Formula  Space group  Case  Method  Remark  Mean density of states in a window of roughly ±0.4 eV centred on EF [states/eV per atom]
Ga2Ru2La  I4/mmm  gold incorporated on the ruthenium sublattice, 1 in 10  GGA-PBEsol  -  0.630
Zn2CuPdBa4  P-6m2  lithium incorporated on the zinc sublattice (next to 3 Pd), 1 in 8  HISS  -  0.721
AlTa2C MAX phase  -  antimony incorporated on the aluminum sublattice, 1 in 8  r2SCAN+SOC  -  0.361
Nb3B2  P4/mbm  sulfur incorporated on the boron sublattice, 1 in 12  TM  -  0.306
IrRuLa2P2O2  P-4m2  neutral phosphorus antisite on the iridium site, 32-atom cell  vdW-DF2  -  0.204
MgLa2Au3Ga4  P-4m2  -  HSE  -  0.410
Sr2Mg2GaSn  P21/m  -  r2SCAN+rVV10  -  0.418
CuPt7  Fm-3m  zinc incorporated on the copper sublattice, 1 in 4  GGA-PBEsol  -  1.087
Sn8Si7C  P1  neutral tin vacancy defect (site 2 of 8), 32-atom cell  HSE  -  0.198
RhNiAuIn  F-43m  -  r2SCAN+rVV10  -  0.589
Al5Ru8Ti3  I4mm  tin incorporated on the aluminum sublattice (site 1 of 5), 1 in 10  GGA-PBEsol  -  0.661
1T-niobium(IV) sulfide  -  -  OFR2  -  0.535
Ni4GeSi3  Cmc21  -  GGA-PBEsol  -  0.283
YNi3Ga2  P6/mmm  Sc substituting for Y (6-fold site), 1 in 6  HISS  -  0.385
WNb2TaSe8  Imm2  -  GAM  doubtful: the cell's symmetry or starting geometry may have kept it from a lower structure  0.608
CaLa3Ti4O12  Pm  -  vdW-DF3-opt1  -  0.399